Computed values

a-InGaZnO (In:Ga:Zn = 2:1:2) with one O atom replaced by N, charge -1, as a nitride ion, with N bonded to Zn at 1.95 Å, Zn at 1.96 Å, In at 2.07 Å, In at 2.17 Å / r²SCAN (remark: a learned potential made the glass) / maximum harmonic wavenumber ν̃_max of the defect atoms, host held fixed 686 cm^-1 / QTAIM charge of that N atom -1.49 e
isolated system of one neutral zinc atom and one neutral osmium atom, spin-polarized (unrestricted), lowest state found / scalar-relativistic r2SCAN / number of unpaired electrons (n<sub>α</sub> − n<sub>β</sub>) at r = 2.4 Å 4
natively oxidised tungsten (modelled by amorphous WO<sub>3</sub> with 4.1 OH per square nanometre) against amorphous SiO<sub>2</sub> with 4.1 OH per square nanometre, initial uptake of Hf(NO3)4 with no inhibitor, under 10 Pa of precursor / transition-state theory on HSE06-D3(BJ)//r2SCAN+rVV10 (no better than guessing on published processes) (remark: r2SCAN+rVV10 missed its lab check on sticking probabilities; first steps on ideal surfaces, not a film's selectivity; one patch of a glass that a learned potential made; the slab has a lower form; this approach missed its lab check on selectivity; uptake on oxidised W may be too high) / log₁₀ of the uptake-rate ratio of oxidized W to SiO<sub>2</sub> at 150 °C 3.4 / log₁₀ of the uptake-rate ratio of oxidized W to SiO<sub>2</sub> at 250 °C 4.0 / log₁₀ of the uptake-rate ratio of oxidized W to SiO<sub>2</sub> at 350 °C 4.3
AlN, silver interstitial migration, path: the lowest for long-range travel within one plane, charge +1 / r²SCAN (remark: not checked against measurements) / barrier height for migration 0.97 eV / migration volume ΔV<sub>m</sub> = ∂E<sub>m</sub>/∂P 2.4 Å^3 / slope of migration energy vs. tensile biaxial strain in the (001) plane -66 meV/% / minimum strain derivative of the migration barrier over orientations, uniaxial stress along [100] (tensile strain positive) -26 meV/% / (∂E<sub>m</sub>/∂ε)_max over orientations, uniaxial stress along [100], tension positive -18 meV/%
bare wurtzite ZnO(10-10), C atom (in C2H6N; bonded to 3 H and N; one of 4 alike) of the adsorbed product of the step Hf(NMe2)3* → Hf(NMe2)2* + NMe2* (earlier: Hf(NMe2)4 dissociates at its bond to NMe2), coverage 0.75 per nm² / PBEsol ΔSCF on r2SCAN+rVV10 geometries (remark: its lab check passed, but had no case like this; the product may have lower forms) / binding energy E<sub>b</sub> of the carbon 1s level with respect to the vacuum level of the surface without adsorbates (calibrated to one measured line) 290.55 eV
pristine (100) surface of TiN, reaction Ru(tmm)(CO)3 → Ru(tmm)(CO)2* + CO* (Ru(tmm)(CO)3 = tricarbonyl(trimethylenemethane)ruthenium) at a full inhibitor layer of ethanethiol (bound by EtSH → C2H5S* + ½ H2; 5.0 per nm²), less one molecule per cell,, surface cell area 1.78 nm² / optB88-vdW//r2SCAN+rVV10 (remark: not checked against measurements; a higher saddle may lie on the way; from a constrained structure, not a true saddle) / transition-state energy relative to the separated reactants 1.14 eV / activation barrier from the adsorbed state 2.30 eV / transition-state energy difference between the inhibited and uninhibited surfaces (inhibited − uninhibited, each at its best site) 1.72 eV
a-In–Ga–Zn–O with cation ratio In:Ga:Zn = 3:1:2, In atom (neighbours O at 2.14, 2.17, 2.17, 2.21, 2.28 and 2.45 Å; nearest metal Zn at 3.16 Å), undefected host, quenched structure no. 2 / LAK ΔSCF on r2SCAN geometries (remark: not checked against measurements; a learned potential made the glass) / ΔE<sub>B</sub>(In 3d) with respect to the pristine-film In average 0.19 eV
initially bare α-Al<sub>2</sub>O<sub>3</sub>(0001) slab carrying 0.7 adsorbed HBr per nm², 1.37 nm² supercell / r2SCAN+rVV10 / average Bader charge on added H atoms coordinated to 1 O 0.62 e / mean bonded H-O interatomic distance, added H attached to 1 O 0.970 Å
bixbyite In<sub>2</sub>O<sub>3</sub>, W<sub>i</sub> / DD-RSH-CAM (remark: this charge state isn't settled) / shortest W–O separation, defect charge +6 1.84 Å / shortest W–O separation, defect charge +5 1.89 Å / shortest W–O separation, defect charge +4 1.82 Å / shortest W–O separation, defect charge +3 1.95 Å
amorphous Si3N4 with 4.3 F and 4.3 NH per nm², reaction HfCl4 → HfCl3* + Cl* (opening one of the surface's Si-N bonds), 1.16 nm² cell / r2SCAN+rVV10 (remark: one patch of a glass that a learned potential made; the saddle covers only part of the step; the slab has a lower form) / Bader charge of the reacting Si atom at the transition state 3.07 e / Bader charge of the reacting N atom at the transition state -1.79 e / Bader charge of the reacting Hf atom at the transition state 2.45 e / Bader charge of the reacting Cl atom at the transition state -0.73 e
an adatom of Na on free-standing monolayer 2H-WS2 / r2SCAN+rVV10+SOC (remark: a shallow level, mostly set by the cell's size; depends on the cell's size; such values missed their lab check) / E(+1/0) - E<sub>VBM</sub> 1.33 eV / E<sub>CBM</sub> - E(+1/0) 0.39 eV / (+1/0) charge transition level relative to the vacuum level -4.40 eV
a-In–Ga–Zn–O with cation ratio In:Ga:Zn = 2:1:1, Zn atom (bonded to 4 O; 3.53 Å from the defect) at interstitial H (charge +1; as a hydroxyl; nearest metals Zn at 2.4 Å, In at 2.6 Å, Zn at 2.6 Å, Ga at 2.7 Å and In at 2.8 Å) / HSE06 on r2SCAN geometries (remark: such values missed their lab check; a learned potential made the glass; includes a lasting rearrangement of the glass) / ⁶⁷Zn quadrupolar coupling constant C_Q -14.4 MHz
HfZrO<sub>4</sub> (Pc, No. 7), V<sub>O</sub>, 2Hf+2Zr-coordinated O site (mean 2.19 Å), net spin polarization 0 μB in the 0 charge state and 1 μB in the -1 charge state, 0 state taken in its metastable configuration / HSE06 / E(0/−1) - E<sub>VBM</sub> 5.08 eV / E<sub>CBM</sub> - E(0/−1) 0.53 eV
adsorbed CH on the (10-11) surface of ruthenium, supercell area of 0.93 nm² / rev-vdW-DF2 / work function of the adsorbate-covered surface at 9.7 per nm² 4.38 eV / mean atoms-in-molecules (Bader) net charge per adsorbate at 9.7 per square nanometre -0.50 e / work function of the adsorbate-covered surface at 11.9 per nm² 4.15 eV / mean atoms-in-molecules (Bader) net charge per adsorbate at 11.9 per square nanometre -0.45 e / work function of the adsorbate-covered surface at 15.1 per nm² 3.85 eV / mean atoms-in-molecules (Bader) net charge per adsorbate at 15.1 per square nanometre -0.42 e
clean (110) facet of Mo, reaction C5H13O2Si* + H2O → C5H14O2Si + OH* at a full inhibitor layer of trimethoxy(propyl)silane (bound by Si(nPr)(OMe)3 → SiC5H13O2* + CH2O* + ½ H2; 2.0 per nm²), supercell area 1.54 nm², p<sub>gas</sub> = 10 Pa / transition-state theory on optB88-vdW//r2SCAN+rVV10 (remark: r2SCAN+rVV10 missed its lab check on layers' densities and losses; other bonds change too; the loss may only thin the layer; the saddle may be that of another motion) / lg(r<sub>net</sub> / s⁻¹) per site, competing pathways excluded, T = 150 °C -7.1 / lg(r<sub>net</sub> / s⁻¹) per site, competing pathways excluded, T = 250 °C -2.9 / lg(r<sub>net</sub> / s⁻¹) per site, competing pathways excluded, T = 350 °C -0.2 / lg(r<sub>net</sub> / s⁻¹) per site, competing pathways excluded, T = 450 °C 1.1
ZrO<sub>2</sub>(-111) (monoclinic, hydroxylated, bridging OH at 4.5 nm⁻²), C atom (in C6H17N2OZr; bonded to 3 H and N; one of 2 alike) of the adsorbed product of the step O-Zr(NEtMe)3* + H2O → O-Zr(NEtMe)2(OH)* + HNEtMe (earlier: Zr(NEtMe)4 binds at O-H and loses NEtMe as HNEtMe), at a coverage of 0.75/nm² / HSE06 ΔSCF on r2SCAN+rVV10 geometries (remark: its lab check passed, but had no case like this; the product may have lower forms) / binding energy E<sub>b</sub> of the carbon 1s level with respect to the vacuum level of the surface without adsorbates (calibrated to one measured line) 290.20 eV
gas-phase dissociative electron attachment e⁻ + InMe2(OtBu) → InMe2⁻ + OtBu / PBE0-D3(BJ)//ωB97X-D3(BJ) (remark: not checked against measurements) / thermochemical threshold at 0 K 2.13 eV
amorphous InGaZnO4 of low density (5.53 g/cm³), O atom (bonded to 1 In, 1 Ga and 1 Zn; to 1 In, 1 Ga and 2 Zn without the defect; 2.33 Å from the defect) at an O vacancy holding one H (charge +1; as H on metal; the missing O was bonded to 1 In, 2 Ga and 1 Zn; nearest metals Ga at 1.7 Å, In at 2.5 Å, Ga at 2.6 Å, Zn at 2.7 Å and Ga at 3.4 Å) / LAK on r2SCAN geometries (remark: such values missed their lab check; a learned potential made the glass) / C_Q (e²qQ/h) of ¹⁷O 5.96 MHz
Si dangling bond (backed by two Ge and one Si) with added H near the interface of HfO2/SiO2 on Si0.75Ge0.25(001) strained to Si, d = 0.6 Å from interface 4 into Si<sub>0.75</sub>Ge<sub>0.25</sub>, lower Si<sub>0.75</sub>Ge<sub>0.25</sub>(001)/SiO<sub>2</sub> interface / HISS (remark: one site in one model; a lower structure may be missing; the same calculation in HSE06 missed its lab check) / passivation energy ΔE<sub>pass</sub> w.r.t. molecular H<sub>2</sub> at E<sub>F</sub> − E<sub>VBM</sub> = E<sub>g</sub>/2 in Si<sub>0.75</sub>Ge<sub>0.25</sub> (< 0 if exothermic) -1.13 eV
H/Si<sub>0.5</sub>Ge<sub>0.5</sub>(100)-(2×1) (1 H per dimer atom) + HCl (0.8 nm⁻²), recoil ejection of SiH2 from the surface, one run with SiH<sub>2</sub> recoiling as a unit at an initial 6.202 eV along the outward normal, bound to the surface by 2 Si–Si bonds, its Si starting 1.84 Å below the uppermost atom, 1.22 nm² supercell at 0 K / r2SCAN molecular dynamics / normal translational energy of SiH<sub>2</sub> at t = 153.81 fs 0.22 eV / normal translational energy of SiH<sub>2</sub> at t = 197.81 fs 0.21 eV
Ni<sub>3</sub>Si (Pm-3m, No. 221), one H atom captured by the Ni monovacancy, H adjacent to 5 Ni / r²SCAN (remark: not checked against measurements) / interstitial H–vacancy binding energy without zero-point correction (positive = attractive) 0.46 eV / interstitial H–vacancy binding energy including zero-point energy (positive = attractive) 0.47 eV
gas-phase reaction Zr(MeCp)(NMe2)3 → Zr(MeCp)(NMe2)2 + NMe2 / a collision-limit estimate on r2SCAN-D4//PBE0-D3(BJ) (remark: not checked against measurements) / upper-bound log10 k(p→∞) at 200 °C, with k in s⁻¹ -15.6 / upper-bound log10 k(p→∞) at 300 °C, with k in s⁻¹ -9.4 / upper-bound log10 k(p→∞) at 400 °C, with k in s⁻¹ -5.1
SrMg<sub>2</sub>Pd (Cmcm, No. 63), structure optimized with r2SCAN, axes chosen so that b > c > a / LAK / areal ballistic conductance for transport normal to the (001) plane 0.565 ×10¹⁵ S/m² / areal ballistic conductance for transport normal to the (100) plane 0.467 ×10¹⁵ S/m² / areal ballistic conductance for transport normal to the (010) plane 0.306 ×10¹⁵ S/m² / areal ballistic conductance for transport normal to the (110) plane 0.475 ×10¹⁵ S/m² / areal ballistic conductance for transport normal to the (101) plane 0.521 ×10¹⁵ S/m² / areal ballistic conductance for transport normal to the (011) plane 0.515 ×10¹⁵ S/m²
gas-phase reaction HfCp2(OEt)2 → HfCp2(OEt) + OEt / a collision-limit estimate on ωB97M(2)//PBE0-D3(BJ) (remark: not checked against measurements) / upper-bound log10 k(p→∞) at 200 °C, with k in s⁻¹ -25.8 / upper-bound log10 k(p→∞) at 300 °C, with k in s⁻¹ -17.6 / upper-bound log10 k(p→∞) at 400 °C, with k in s⁻¹ -11.9